Computed values

triclinic C2H14Mn2N2O10P2 (P1) was studied in r2SCAN+U+rVV10 and HSE06 (remark: signs depend on the cell's orientation), where its piezoelectric strain coefficient (d11) equals -1.1 pC/N, its piezoelectric strain coefficient (d12) equals -4.3 pC/N, its piezoelectric strain coefficient (d13) equals -0.5 pC/N, its piezoelectric strain coefficient (d14) equals 9.2 pC/N, its piezoelectric strain coefficient (d15) equals -1.4 pC/N and its piezoelectric strain coefficient (d16) equals -13.5 pC/N.